First-principles data

We ran PBE0-D3(BJ)//ωB97X-D3(BJ) on the gas-phase dissociative electron attachment e⁻ + HNEt2 → CH3CHNHCH2CH3 + H⁻ (parent molecule: diethylamine) (remark: not checked against measurements) and found that its thermodynamic threshold energy at 0 K is 3.09 eV. We ran PW6B95-D3(BJ)//ωB97X-D3(BJ) on the gas-phase ligand exchange TiCl4 + Al(C2H5)3 → Ti(C2H5)Cl3 + Al(C2H5)2Cl (remark: not checked against measurements) and found that its enthalpy of reaction at 298 K is -34.1 kJ/mol. We ran LAK on a vacancy on an N site in a stack of amorphous HfO2 with TaN(001) electrodes on both sides (N = 8.0×10¹³ cm⁻², inside the electrode at 4.5 Å from interface 1, first shell of 6 Ta) (remark: one site in one model; only its sign was checked against measurements) and found that its ΔΦ_e, positive for increasing effective work function is -0.01 eV. We ran HISS + one-dimensional multiphonon theory with HSE06 coupling on a nearest-neighbor H_i–N_i pair in monoclinic HfO2 in P2_1/c, #14 (spin state with total moment 1 μB for defect charge +3 and 0 μB for defect charge +2, metastable form of the defect at charge +2) (remark: the pair isn't bound at some charges; the host also self-traps holes; the repulsion is overstated; such values missed their lab check badly, and real capture can be far faster) and found that its direct NMP hole capture cross section, 300 K, charge state +2 is 8.1e-21 cm². We ran transition-state theory on r2SCAN+rVV10 on the reaction O-H* + MoO2Cl2 → O-MoO2Cl* + HCl at a full inhibitor layer of butylphosphonic acid (bound by BuPO3H2 + OH* → PC4H10O3* + H2O; 4.5 per nm²), less one molecule per cell, on hydroxylated (-111) surface of monoclinic ZrO2, with 4.5 bridging OH groups per nm² (1.33 nm² periodic slab, gas held at 10 Pa) (remark: not checked against measurements; from a constrained structure, not a true saddle; the reference layer relaxed to a lower form; with estimated vibrations) and found that its Arrhenius parameter E_a for the rate constant from the adsorbed state at 400 °C is 1.25 eV, its log10(A / s⁻¹) for the reaction from the adsorbed state at 400 °C is 13.2, its log10 of the first-order rate constant for reaction of the adsorbed species, in s⁻¹, at 400 °C is 3.9 and its log10 of the probability of reaction per gas-surface collision at 400 °C is -7.7. We ran r2SCAN on rescaled PBEsol geometries on a free-standing 0.61 nm diameter [2-1-10] nanowire of Co in P63/mmc (7 atoms per repeat, 300 K, current along the wire) (remark: not checked against measurements) and found that its ballistic conductance is 5.40 G₀, its ballistic conductance per unit cross-sectional area is 1.39 ×10¹⁵ S/m², its ballistic conductance per area normalized to the bulk value is 1.31, its conductivity ratio σ/σ_bulk assuming equal, constant relaxation times is 1.49 and its relative contribution of the majority spin channel to the total ballistic conductance is 56 %. We ran r2SCAN+rVV10//rev-vdW-DF2 on OH adsorbed on Cu(111) (remark: the same calculation in rev-vdW-DF2 missed its lab check) and found that its ΔE_f [H2O(g)/H2(g) reference] is -0.36 eV. When Y,Ta-codoped polar orthorhombic Hf0.5Zr0.5O2 (Pca2₁) with 3.12% Y and 3.12% Ta on the cation sites (fully relaxed, one Hf15Zr15YTaO64 special quasirandom structure (SQS), single-domain, x_1 along the long axis and x_3 along P, with P referenced to fluorite) is calculated with HSE06 (remark: not checked against measurements), the piezoelectric modulus d33 is -1.7 pm/V, the piezoelectric modulus d31 is -4.7 pm/V, the piezoelectric modulus d32 is -1.8 pm/V, the piezoelectric modulus d15 is -3.9 pm/V, the piezoelectric modulus d24 is 6.3 pm/V and the d33,f (clamped film, along c) is -3.47 pm/V. When RhCl(CO) + SiH2Cl2 → Rh(SiH2Cl)Cl2(CO) (gas phase, oxidative addition) is calculated with PW6B95-D3(BJ)//ωB97X-D3(BJ) (remark: the same calculation in ωB97M-V missed its lab check on activation energies; a lower saddle may exist), the ΔH_TS (298 K, singlet, step 2 of 2, vs. separated reactants) is -70.1 kJ/mol. We ran HSE06 on an added F atom (bonded to 1 N at 1.43 Å; 0.7 Å into the Si from the interface) at an N dangling bond (backed by two Si) with added F (charge 0; at the interface) in a stack of (001)Si/Si3N4 structure (remark: one small model of the interface) and found that its ground-state F partial charge from intrinsic atomic orbitals is -0.23 e. We ran RPBE on Ga_Si in C54-TiSi2 (remark: not checked against measurements) and found that its lowest principal value of the force dipole tensor (positive when it dilates the crystal) is 2.6 eV, its middle principal value of the elastic dipole tensor P_ij (positive = expands the crystal) is 3.5 eV and its P_1 (elastic dipole principal values ordered P_1 ≥ P_2 ≥ P_3, positive for dilatation of the crystal) is 4.5 eV. We ran r2SCAN on F at the (10-11)[1-210] symmetric tilt grain boundary in hcp Ru (one solute atom per 0.66 nm²) (remark: only its sign was checked against measurements) and found that its Rice-Wang strengthening energy per solute atom (positive = strengthening, negative = embrittling), solute in its most stable site on either fracture surface is -4.48 eV and its areal change in separation energy caused by the solute, for the most favorable site on either fracture surface is -1.09 J/m^2. When a Ga atom (bonded to 4 O at 1.81 to 1.90 Å) (the lower in coupling of 2 such) in Ga2O3 (amorphous) (undefected host, quenched structure no. 1) is calculated with r2SCAN (remark: such values missed their lab check; a learned potential made the glass), the C_Q(⁷¹Ga) is -22.3 MHz and the EFG tensor asymmetry is 0.57. When the Mo + Hf system (two neutral atoms in free space) (lowest-lying state found, unrestricted orbitals) is calculated with scalar-relativistic PBE0 (remark: unlike r2SCAN's), the net unpaired electron count at an internuclear distance of 1.6 Å is 0.00. We ran LAK on r2SCAN geometries on the 24 Zn atoms in amorphous mixed oxide of indium, gallium and zinc in the atomic proportions 5:1:3 (undefected host, quenched structure no. 2) (remark: such values missed their lab check; a learned potential made the glass) and found that its mean absolute ⁶⁷Zn quadrupolar coupling constant C_Q over all sites is 21.6 MHz, its ⟨abs(C_Q)⟩ of ⁶⁷Zn over the 17 sites with 4 Zn–O bonds each is 24.3 MHz and its ⟨abs(C_Q)⟩ of ⁶⁷Zn over the 7 sites with 5 Zn–O bonds each is 15.2 MHz. When a nearest-neighbor C_O–V_O pair in monoclinic HfZrO4 in Pc, #7 (polar orthorhombic phase, Hf and Zr in alternate (001) planes, charge +3, spin 1/2, on the O site with 1 Hf and 2 Zr at a mean 2.11 Å and the O site with 2 Hf and 1 Zr at a mean 2.11 Å, about C1 symmetry, nucleus: O with 2 Hf at 2.11 to 2.26 Å and 2 Zr at 2.15 to 2.29 Å, 2.64 Å from the atom with the most spin) is calculated with r2SCAN on HSE06 geometries, the C_Q(¹⁷O) is -1.23 MHz and the N↑ − N↓ in the atom's Voronoi cell is 0.023 electrons.